When the recoil ejection of F from the surface of Mo(110), with half a layer of O in threefold hollows (2×1), then modified (added F: 7.2 per nm²) (F atom 0.02 Å below the topmost atom, with 3 F-Mo bonds to the surface, 5.287 eV recoil along the outward surface normal, 1.12 nm² cell, 0 K, single trajectory) is calculated with r2SCAN molecular dynamics, the height gained by the fluorine atom after 7.6 fs is 0.54 Å, the height gained by the fluorine atom after 16.56 fs is 1.07 Å, the height gained by the fluorine atom after 25.85 fs is 1.50 Å, the height gained by the fluorine atom after 39.94 fs is 2.03 Å and the height gained by the fluorine atom after 56.84 fs is 2.56 Å.

When polar orthorhombic (Pca21) Hf0.5Zr0.5O2 with Mg on 6.25% of the cation sites and Ta on 12.5% of the cation sites (stress-free, one SQS (Hf13Zr13Ta4Mg2O64), homogeneous switching, polar layers become spacers and spacers become polar) is calculated with r2SCAN+rVV10 (remark: not checked against measurements; another path to the same state is lower), the ΔEsw (switching barrier) is 67.8 meV per formula unit.

We ran DFT-r2SCAN on polar orthorhombic (Pca21) ZrO2 with Eu on 6.25% of the cation sites and compensating vacancies on 1.56% of the O sites (stress-free, one quasi-random Zr30Eu2O63 cell, single domain, axis 1 the long one and 3 along the polarization as counted from fluorite) (remark: not checked against measurements) and found that its elastic constant C44 is 73 GPa, its elastic constant C55 is 71 GPa and its elastic constant C66 is 105 GPa.

We ran ωB97X-D3(BJ) on the reactant complex of the gas-phase ligand exchange Rh(acac)(cod) + AlH(CH3)2 → RhH(cod) + Al(acac)(CH3)2 (singlet; acac: acetylacetonate, cod: 1,5-cyclooctadiene) and found that its Al–O separation for the bond created by the reaction is 1.96 Å and its Mayer bond order of the Al–O bond formed in the reaction is 0.41.

We ran RPBE//rev-vdW-DF2 on the reaction CH3C(CH)(CH2)NH2* → CH3C(C)(CH2)NH2* + H* on Pt(111) and found that its forward activation barrier from the adsorbed reactant is 0.83 eV.

When gaseous SiF4(thf) (name: tetrafluoro(tetrahydrofuran)silicon) is calculated with binary-encounter-Bethe (BEB) theory on G0W0 levels//ωB97X-D3(BJ) (remark: this method missed its lab check), the maximum total electron-impact ionization cross section is 18.4 Å².

We ran r2SCAN+rVV10//rev-vdW-DF2 on adsorbed (CH3)3CNH2 → adsorbed CH3C(CH2)(CH3)NH2 + adsorbed H on Ru(0001) bearing 3.1 Me-amd ligands per nm² (1.59 nm² cell, Me-amd: N,N'-dimethylacetamidinate) (remark: the same calculation in rev-vdW-DF2 missed its lab check on clean surfaces' barriers) and found that its forward activation barrier from the adsorbed reactant is 0.90 eV and its saddle-point energy with respect to the gaseous reactant is 0.47 eV.

We ran optB88-vdW//rev-vdW-DF2 on the surface reaction Ir(CH2CHCH2)2* + O* ⟶ Ir(CH2CHCH2)(CH2CHCH)* + OH* on the Ir(111) slab (remark: the same calculation in rev-vdW-DF2 missed its lab check) and found that its activation barrier from reactants adsorbed at infinite separation is 1.18 eV.

When Tc on Al's site in α-Al2O3 (R-3c) (net spin 2 μB at charge +2 and 3 μB at charge +1) is calculated with DFT-HSE06, the ΔQ (+2/+1) is 1.07 amu^½ Å and the ΔR_max between charge states +2 and +1 is 0.12 Å.

When polar orthorhombic (Pca21) Hf0.5Zr0.5O2 with Sr on 3.12% of the cation sites and Ta on 6.25% of the cation sites (stress-free, one SQS (Zr15Hf14Ta2SrO64), homogeneous switching, polar layers become spacers and spacers become polar) is calculated with DFT-r2SCAN (remark: the same calculation in r2SCAN+rVV10 missed its lab check; real films switch at far lower fields), the intrinsic Ec from the steepest slope of the path (forward) is 11.8 MV/cm and the backward-switching intrinsic Ec, from the steepest gradient of the energy–polarization path is 11.4 MV/cm.

We ran DFT-PBEsol on perovskite SrTiO3:Na,Nb (2 Na_Sr + 2 Nb_Ti per 8 f.u.) (one SQS supercell relaxed to zero stress, P1 symmetry) (remark: not checked against measurements; functionals give different space groups) and found that its softest optical mode frequency at Γ (40 atoms per cell, LO-TO splitting not included) is 32 cm^-1 and its max. optical phonon freq. at Γ (40-atom cell, no NAC) is 860 cm^-1.

We ran PBEsol ΔSCF on r2SCAN+rVV10 geometries on a C atom (bonded to H and 2 C, and to La of the surface; one of 2 alike) of intact adsorbed aniline on La2O3(0001) (hexagonal phase, clean surface) (adsorbate coverage of 0.83 per nm²) (remark: its lab check passed, but had no case like this; a little less sure, as it converged slowly) and found that its binding energy Eb of the carbon 1s level with respect to the vacuum level of the surface without adsorbates (calibrated to one measured line) is 289.72 eV.